DFT results

| Formula | System | Functional | Remark | Transition level above valence band of 4H-SiC (+2/+1) [eV] | Transition level above valence band of 4H-SiC (0/-1) [eV] |
|---|---|---|---|---|---|
| interstitial O near the interface of SiO2 on 4H-SiC(11-20) | 7.4 Å into the 4H-SiC from interface 2, bonded to 1 C + 2 Si at charge +2, bonded to 4 Si at charge -2 | HISS | one site in one model; one charge is only metastable; the same calculation in HSE06 missed its lab check | -0.25 | 4.04 |